Calculated properties

At the GGA-PBEsol level, rhombohedral bismuth (+2.25% shear deformation between [1-100] and [11-20]) (remark: doubtful: the k-mesh, or the interpolation on it, may be too coarse) shows a near-Fermi-level density of states (DOS, window half-width ≈ 0.2 eV) of 0.098 states/eV per atom.

At the GGA-PBEsol level, cubic BiAuF6 in Fm-3m shows a near-Fermi-level density of states (DOS, window half-width ≈ 0.2 eV) of 0.435 states/eV per atom.

According to GGA-PBEsol, AgZn5 in Cmmm (+1.2% biaxial strain in the (001) plane) has a near-Fermi-level density of states (DOS, window half-width ≈ 0.2 eV) of 0.283 states/eV per atom and a mean in-plane stress σ∥ (positive = tensile) of 1.401 GPa.

According to mBEEF, cubic MgErNi4 in F-43m has a near-Fermi-level density of states (DOS, window half-width ≈ 0.2 eV) of 1.545 states/eV per atom, a spin polarisation near the Fermi level of -79.61 % and a largest single-site spin moment (m_max) of 2.424 μB.

At the r2SCAN meta-GGA level, ScBi2AlGaN5 in Cm (on the lattice of ScIn2AlGaN5) shows a near-Fermi-level density of states (DOS, window half-width ≈ 0.2 eV) of 0.078 states/eV per atom.

At the GGA-PBEsol level, trigonal Cr2TiW2N5 in P3m1 (under biaxial strain of +1% in the (0001) plane) shows a near-Fermi-level density of states (DOS, window half-width ≈ 0.2 eV) of 0.582 states/eV per atom, a spin polarisation near the Fermi level of 19.45 %, a largest single-site spin moment (m_max) of 0.972 μB, a strain energy of 2.939 meV/atom and a mean in-plane stress σ∥ (positive = tensile) of 6.326 GPa.

At the DFT-LDA level, trigonal YZn2O6 in P-31m (using the YMn2O6 cell parameters) (remark: doubtful: the cells may be in different spin or electronic states, so their differences needn't come from the stated change) shows a near-Fermi-level density of states (DOS, window half-width ≈ 0.2 eV) of 1.275 states/eV per atom.

According to r2SCAN meta-GGA, L21 TiCu2Al (under biaxial strain of +2.4% in the (111) plane) has a near-Fermi-level density of states (DOS, window half-width ≈ 0.2 eV) of 0.417 states/eV per atom, a mean Fermi speed of 5.128 10⁵ m/s, a strain energy of 14.76 meV/atom and a mean in-plane stress σ∥ (positive = tensile) of 7.303 GPa.

At the optB88-vdW level, Pt3Al in Pm-3m (+2% biaxial strain in the (111) plane) shows a near-Fermi-level density of states (DOS, window half-width ≈ 0.2 eV) of 0.725 states/eV per atom, a mean Fermi speed of 3.770 10⁵ m/s, a strain energy of 12.67 meV/atom and a mean in-plane stress σ∥ (positive = tensile) of 6.360 GPa.

According to DFT-LDA, orthorhombic Li4AuCu3 in Pmm2 has a near-Fermi-level density of states (DOS, window half-width ≈ 0.2 eV) of 0.275 states/eV per atom.

According to AM05+SOC, rock-salt yttrium antimonide (using the USb cell parameters) has a near-Fermi-level density of states (DOS, window half-width ≈ 0.2 eV) of 0.155 states/eV per atom.

According to r2SCAN meta-GGA, hexagonal Y3MnAl3Ga2 in P-62m has a near-Fermi-level density of states (DOS, window half-width ≈ 0.2 eV) of 0.397 states/eV per atom, a spin polarisation near the Fermi level of -51.94 % and a largest single-site spin moment (m_max) of 3.370 μB.

According to r2SCAN+D3(BJ), rhombohedral VMoS2Te2 in R3m has a near-Fermi-level density of states (DOS, window half-width ≈ 0.2 eV) of 0.199 states/eV per atom, a spin polarisation near the Fermi level of 9.50 % and a largest single-site spin moment (m_max) of 1.074 μB.

According to r2SCAN meta-GGA, hexagonal SrAgAl in P-62m (using the SrAgIn cell parameters) has a near-Fermi-level density of states (DOS, window half-width ≈ 0.2 eV) of 0.553 states/eV per atom, a single-crystal elastic constant C11 of 0.77 GPa, a single-crystal elastic constant C12 of 55.99 GPa, a single-crystal elastic constant C13 of 18.34 GPa, a single-crystal elastic constant C33 of 75.00 GPa and a single-crystal elastic constant C44 of 24.58 GPa.

According to r2SCAN meta-GGA, rhombohedral HfTi4C5 in R-3m has a near-Fermi-level density of states (DOS, window half-width ≈ 0.2 eV) of 0.129 states/eV per atom.

According to GGA-PBEsol, tetragonal PdNiAu6 in I4/mmm has a near-Fermi-level density of states (DOS, window half-width ≈ 0.2 eV) of 0.498 states/eV per atom.

According to PBEsol+SOC, tetragonal Hf2FeCd in P4/mmm has a near-Fermi-level density of states (DOS, window half-width ≈ 0.2 eV) of 1.016 states/eV per atom.

According to r2SCAN+rVV10, rhombohedral Sc4RuPd2Zn in R-3m has a near-Fermi-level density of states (DOS, window half-width ≈ 0.2 eV) of 0.526 states/eV per atom.

According to HSEsol, orthorhombic Hf3B4 in Immm (at p = 10 GPa) has a near-Fermi-level density of states (DOS, window half-width ≈ 0.2 eV) of 0.211 states/eV per atom.

At the DFT-LDA level, hexagonal Ga2GeN in P63/mmc (at p = 6 GPa) shows a near-Fermi-level density of states (DOS, window half-width ≈ 0.2 eV) of 0.336 states/eV per atom.

At the LAK level, Pt5CuP in P4/mmm (-1.2% uniaxial strain along [100]) shows a near-Fermi-level density of states (DOS, window half-width ≈ 0.2 eV) of 0.697 states/eV per atom.

According to GGA-PBEsol, rhombohedral NiCu2Sn4 in R-3m (-4.5% biaxial strain parallel to (0001), zero out-of-plane strain) has a near-Fermi-level density of states (DOS, window half-width ≈ 0.2 eV) of 0.360 states/eV per atom, a strain energy of 60.46 meV/atom and a mean in-plane stress σ∥ (positive = tensile) of -12.44 GPa.

According to optB88-vdW, KVHFBr2 in Pmmm has a near-Fermi-level density of states (DOS, window half-width ≈ 0.2 eV) of 0.500 states/eV per atom, a spin polarisation near the Fermi level of 100 % and a largest single-site spin moment (m_max) of 1.890 μB.

At the r2SCAN meta-GGA level, orthorhombic Nb7In in Cmmm (at p = 3 GPa) shows a near-Fermi-level density of states (DOS, window half-width ≈ 0.2 eV) of 0.757 states/eV per atom.

At the r2SCAN meta-GGA level, CrCo2PdN in P4/mmm (+2.4% uniaxial strain along [001]) shows a near-Fermi-level density of states (DOS, window half-width ≈ 0.2 eV) of 0.701 states/eV per atom, a spin polarisation near the Fermi level of -4.87 % and a largest single-site spin moment (m_max) of 2.976 μB.

According to HSE12s, rhombohedral Sc4Ag2InAl in R-3m has a near-Fermi-level density of states (DOS, window half-width ≈ 0.2 eV) of 0.450 states/eV per atom.

At the r2SCAN meta-GGA level, orthorhombic Ti5C2N3 in Immm (under biaxial strain of -1.5% in the (001) plane) shows a near-Fermi-level density of states (DOS, window half-width ≈ 0.2 eV) of 0.343 states/eV per atom, a strain energy of 8.935 meV/atom and a mean in-plane stress σ∥ (positive = tensile) of -9.958 GPa.

At the MGGAC level, cubic WCr4Al in F-43m shows a near-Fermi-level density of states (DOS, window half-width ≈ 0.2 eV) of 0.515 states/eV per atom.

According to GGA-PBEsol, Ni3AuCu2Sn2 in Amm2 (+1% uniaxial strain along [001]) has a near-Fermi-level density of states (DOS, window half-width ≈ 0.2 eV) of 0.555 states/eV per atom, a strain energy of 0.383 meV/atom and a σ_uniaxial (tensile > 0) of 1.092 GPa.

At the r2SCAN meta-GGA level, tetragonal CaCuTe2 in P4/mmm (using the CaAgTe2 cell parameters) shows a near-Fermi-level density of states (DOS, window half-width ≈ 0.2 eV) of 0.613 states/eV per atom and a mean Fermi speed of 4.283 10⁵ m/s.

According to r2SCAN meta-GGA, orthorhombic Y2CuGe6 in Amm2 (uniaxial strain ∥ [010]: +2%) has a near-Fermi-level density of states (DOS, window half-width ≈ 0.2 eV) of 0.233 states/eV per atom, a strain energy of 3.071 meV/atom and a σ_uniaxial (tensile > 0) of 2.636 GPa.

At the r2SCAN meta-GGA level, tetragonal ZnRhSi2 in P4/nmm (+4.5% strain along the [010] axis, no transverse cell relaxation) shows a near-Fermi-level density of states (DOS, window half-width ≈ 0.2 eV) of 0.299 states/eV per atom, a strain energy of 16.32 meV/atom and a σ_uniaxial (tensile > 0) of 7.625 GPa.